First-principles data

Compound	Symmetry	Case	Method	Remark	Result
alpha-Al2O3	R-3c	C on O's site next to Ca on Al's site, charge 0, spin 1/2, about C1 symmetry, nucleus: C with 1 O at 1.51 Å, 3 Al at 1.91 to 2.14 Å and 1 Ca at 2.31 Å, part of the defect and with the most spin	r²SCAN on HSE06 geometries	this charge is never the stable one; in a test radical the isotropic part was over 25% off the all-electron value	isotropic ¹³C hyperfine coupling constant 114 MHz; axial component b of the carbon-13 hyperfine tensor (A∥ = a + 2b) 70.0 MHz
single W adatom on the Mo(110) surface alloy with 25 at.% Mg in the outermost layer	-	-	transition-state theory on RPBE with r²SCAN+rVV10's prefactor	not checked against measurements; the added element's arrangement is assumed	hopping rate per path in the easiest direction at 25 °C 4.1e-25 s⁻¹; hopping rate per path in the easiest direction at 100 °C 1.2e-17 s⁻¹; hopping rate per path in the easiest direction at 250 °C 4e-09 s⁻¹; hopping rate per path in the easiest direction at 400 °C 0.00021 s⁻¹
TaN(001)/a-SiO2/TaN(001) (+4.0 O/nm²)	-	Ta atom (bonded to 6 N at 1.78 to 2.54 Å; bonded to the added N; in the electrode's outer plane) at interstitial N (2.0 Å into the amorphous SiO2 from the electrode's outer plane) in a stack	PBEsol ΔSCF on r²SCAN geometries	atoms' shifts narrowly missed their lab check; one small model of the interface; atoms move off their sites	Ta 4f CLS vs. the same atom with the defect absent 0.25 eV; initial-state contribution to the Ta 4f core-level shift relative to the same atom without the defect -0.13 eV; ΔE_B^final(Ta 4f), screening term only, vs. the same atom without the defect 0.38 eV
antipolar Pbca ZrO2 co-doped with 3.12% La on the cation sublattice and 1.56% H on the anion sublattice	-	stress-free, one quasi-random Zr31LaO63H cell	r²SCAN+rVV10	not checked against measurements	minimum pseudocubic lattice parameter 5.050 Å; median of the three pseudocubic lattice parameters 5.102 Å; pseudocubic long-axis length 5.270 Å
a bilayer of PtSSe (S-Pt-Se from the bottom) on GaS in AbbA BaC stacking	-	sites lettered from the bottom, anions in capitals, strained to a common lattice	rev-vdW-DF2 with spin-orbit coupling	not checked against measurements	VBM energy at 0.25 of the way from Γ to K, with the vacuum level above the slab set to zero -5.380 eV; contribution of layer 1 from the bottom to the valence band maximum 38 %; contribution of layer 2 from the bottom to the valence band maximum 62 %; CBM energy at 0.76 of the distance from Γ to K, referenced to the top-surface vacuum level -4.324 eV; layer-projected weight of the conduction band minimum (CBM) on layer 1 from the bottom 1 %; layer-projected weight of the conduction band minimum (CBM) on layer 2 from the bottom 99 %
a-Si3N4 surface model with 4.3 NH2 sites and 4.3 NH sites per nm²	-	etch step (*N)2SiF2 + HF(g) + HF(g) → (*N)SiF3 + *NH + HF(g) (HF breaking the Si-N back bond, with a second HF as the proton's relay; once the site has reacted with 1 HF), at the Si that starts bonded to F at 1.59, F at 1.61, N at 1.73 and N at 1.75 Å, whose 1.73 Å bond breaks, 1.16 nm² cell	transition-state theory on RPBE//r²SCAN+rVV10	r2SCAN+rVV10 missed its lab check on barriers; a higher saddle may lie on the way; a proton is already shared or passed in the adsorbed state; its edge-sharing tetrahedra may be unusually reactive; one patch of a glass that a learned potential made; one site of one small amorphous model; the surface is metastable, as it has a lower form	log10 of the rate constant in s⁻¹ for reaction from the adsorbed state at 25 °C -14.7; log10 of the rate constant in s⁻¹ for reaction from the adsorbed state at 250 °C -3.0; log10 of the rate constant in s⁻¹ for reaction from the adsorbed state at 600 °C 3.2
amorphous InGaZnO4 of low density (5.53 g/cm³)	-	metal with the most spin at an O vacancy holding one H (charge 0; with one electron trapped on metals)	LAK on r²SCAN geometries	not checked against measurements; a learned potential made the glass; the isotropic part lacks core polarization; such forms are almost never the stable ones; some sites may ionize in a larger cell; some sites aren't minima in HSE06	average Fermi contact coupling A_iso of ⁶⁹Ga over the 4 sites where that is Ga 2199 MHz; lowest isotropic ⁶⁹Ga hyperfine coupling constant among 4 sites where that is Ga 1374 MHz; highest isotropic hyperfine constant a_iso for ⁶⁹Ga of 4 sites where that is Ga 3442 MHz; 1σ scatter of the ⁶⁹Ga Fermi contact term A_iso across 4 sites where that is Ga 986 MHz
α-tellurium dioxide	-	palladium-on-tellurium substitution	HSE06	-	emission FWHM at 300 K for electron capture in charge state -1 0.67 eV